The reaction GeCl3* + H* → GeCl2* + HCl(g) (elimination from an adsorbed fragment; the group's Cl leaves with the other site's H, and its Ge atom bonds to that site) at two bonded surface atoms (Ge-GeCl3 and Ge-H) on otherwise passivated Si(110):H surface (simulation box cross-sectional area: 1.25 nm2) was studied in r2SCAN+rVV10, where its length of the new Ge-Ge bond in the product equals 2.47 Å.